Cd2ZnSeTe2 (P3m1) | Stillinger-Weber (force field) | elastic constant C44: 22.37 GPa | Poisson's ratio (Hill average): 0.294 | longitudinal speed of sound in a polycrystal: 3.783 km/s | transverse speed of sound in a polycrystal: 2.042 km/s | elastic Debye temperature: 218.5 K
K3InCl6 (Fm-3m, cubic) | r²SCAN | mean electron effective mass: 0.52 electron masses
TiSn2S3Se3 (P3m1, trigonal), -2.25% biaxial strain in the (0001) plane | HSE | computed band gap: 0.6 eV
YLuAl2O6 (P-3m1, trigonal) | r²SCAN | mean electron effective mass: 0.40 electron masses
SiGe (P-3m1, trigonal), +2.4% biaxial strain in the (11-20) plane | r²SCAN | lowest optical phonon at the zone centre (negative if imaginary): 88.82 cm⁻¹
GeAs2S2Te2 (R-3m, rhombohedral), on the lattice of GeSb2S2Te2 | rev-vdW-DF2 | mean distance to the nearest neighbour: 2.814 Å | mean distance from the As site to its 3 nearest neighbours: 2.834 Å
InZnH3 (Pm-3m, cubic) | r²SCAN | density of states at the Fermi level: 0.108 states/eV per atom
MgCdZnO3 (P3m1), -2% biaxial strain in the (11-20) plane | GGA-PBEsol | lowest optical phonon at the zone centre (negative if imaginary): 107.2 cm⁻¹
cubic BaSnO3, started as P4mm | GGA-PBEsol | density: 7.153 g/cm³ | mean distance to the nearest neighbour: 2.237 Å | lattice constant a: 4.133 Å | shortest distance from Sn to another atom: 2.066 Å [experiment: density 7.24 g/cm³, a = 4.109 Å (cubic perovskite)]
SnGe2O6 (C222, orthorhombic), at 8 GPa | rigid-ion Morse (force field) | volume: 13 Å³ per atom
Mn2CoNiSb2 (R3m) | GGA-PBE | formation energy: -0.2 eV per atom
EuZnSn (Immm) | GGA-PBEsol | density: 7.830 g/cm³ | mean distance to the nearest neighbour: 2.820 Å | lattice constant a: 4.617 Å | lattice constant b: 7.551 Å | lattice constant c: 8.177 Å | mean distance from the Sn site to its 3 nearest neighbours: 2.754 Å
NaBr2F (P4/mmm, tetragonal), at 0.5 GPa | LDA | volume: 21 Å³ per atom
ZnIn2Se4 (Ama2, orthorhombic) | GGA-PBEsol | hole mass (harmonic mean over directions): 0.247 m_e | energy relative to the I-4 order: 11.37 meV/atom
Na6SbBi (P-6m2, hexagonal), -0.5% uniaxial strain along [1-100] | PET-MAD-S 1.6 (machine-learned potential) | volume: 30 Å³ per atom
Pb2TiSnO6 (Pmm2, orthorhombic), -0.5% uniaxial strain along [100] | GGA-PBE | volume: 14 Å³ per atom
B32 LiCd | PET-OMat-S (machine-learned potential) (remark: without LO-TO splitting) | highest zone-center phonon frequency: 305 cm⁻¹
HfTeSe, sheet | GGA-PBEsol | mean in-plane Young's modulus of the sheet: 59.50 N/m
Mo2S3Se (Imm2, orthorhombic), +3% biaxial strain in the (001) plane | GFN1-xTB (tight binding) (remark: doubtful: it relaxed to a cell whose proportions differ from the given one's by over 8%) | volume: 19 Å³ per atom
LaIr3 (R-3m, rhombohedral), at 16 GPa | PET-OMat-S (machine-learned potential) | volume: 17 Å³ per atom
D022 VPd3 | GGA-PBEsol (remark: not the ground state) | Drude plasma energy (along c): 3.683 eV | resistivity times mean free path, ρλ (mean over directions): 11.15 10⁻¹⁶ Ω m² | resistivity times mean free path, ρλ (in the basal plane): 10.16 10⁻¹⁶ Ω m² | resistivity times mean free path, ρλ (along c): 13.87 10⁻¹⁶ Ω m²
HfTaSn2S8, isolated sheet, -0.75% biaxial strain in its plane | GGA-PBEsol | work function: 5.7 eV
BaSrTi2O6 (Pmm2, orthorhombic), at 3 GPa | r²SCAN (remark: doubtful) | hole mass (harmonic mean over directions): 1.181 m_e
CoNiZn2O4 (C2/m, monoclinic) | PBE+U | lattice constant a: 19.95 Å | lattice constant b: 3.038 Å | lattice constant c: 5.254 Å | β of the conventional cell: 95.10 °
ZnTe (P6_3mc, hexagonal), +0.75% uniaxial strain along [11-20] | GGA-PBEsol | mean electron effective mass: 0.09 electron masses [experiment: unstrained ZnTe (F-43m): electron mass 0.12 m_e (weighted average over directions)]
In2PAs (P3m1), +3% biaxial strain in the (0001) plane | LDA | volume: 27 Å³ per atom
TaNbO5 (P2_1/m, monoclinic), +3% biaxial strain in the (001) plane | HSE06@PBE | computed band gap: 3.4 eV
cubic Si3N4, +1.6% biaxial strain in the (110) plane, other dimensions held | r²SCAN+D3(BJ) | mean electron effective mass: 0.38 electron masses [experiment: Si3N4 (amorphous): electron mass 0.5 m_e (film, approximate value)]
CsFeHfF7 (Cmcm) | r²SCAN | largest spin moment on one atom: 3.730 μB
RuCoNi2Si8 (P2/m, monoclinic) | PET-OMat-S (machine-learned potential) (remark: without LO-TO splitting) | highest zone-center phonon frequency: 383 cm⁻¹
SnSi3O8 (C2/m, monoclinic) | GGA-PBEsol | shortest distance from Si to its first shell of neighbours: 1.764 Å | longest distance from Si to its first shell of neighbours: 1.882 Å
Mn2CdZnO4 (P4/mmm, tetragonal) | GGA-PBE (remark: not the ground state) | density: 6.225 g/cm³ | mean distance to the nearest neighbour: 2.270 Å | lattice constant a: 4.545 Å | lattice constant c: 4.541 Å | mean distance from the Mn site to its 6 nearest neighbours: 2.272 Å